First-principles data

Compound  Space group  Theory  Result
Lu5Zr3Co16  P-43m  r2SCAN, quasi-harmonic to first order  mean linear thermal expansion at 300 K by r2SCAN 13.9 10⁻⁶/K; mean linear thermal expansion from 300 to 1000 K by r2SCAN 14.9 10⁻⁶/K; mean Grüneisen parameter at 300 K by r2SCAN 2.04; thermal pressure coefficient at 300 K by r2SCAN 5.70 MPa/K
TlPbAl3SiO8  Pc  r2SCAN  volume 14 Å³ per atom